First-principles data

| formula | system | functional | remark | result |
|---|---|---|---|---|
| Se vacancy–H complex near the amorphous Al₂O₃/monolayer WSe₂ interface | within 1L WSe₂, 1.6 Å away from interface no. 1 | r2SCAN+rVV10 | one site in one model; the passivant doesn't stay bonded at the defect; includes a wider rearrangement of the stack; the defect moves or rebonds away from this site; its depth differs with its charge; the same calculation in HSE06 missed its lab check | +1/0 transition energy above the valence-band top of single-layer WSe₂ 0.87 eV; 0/-1 transition energy above the valence-band top of single-layer WSe₂ 0.98 eV |
| W vacancy near the amorphous HfO₂/monolayer WSe₂ interface | 3.2 Å into the 2D WSe₂ monolayer from interface 2, 6 Se nearest neighbours | TASK | one site in one model; the carrier is trapped on other atoms nearby; not converged with the cell's size; a broken-symmetry spin state; the same calculation in HSE06 missed its lab check | -2/-3 transition energy above the valence-band top of single-layer WSe₂ 1.12 eV |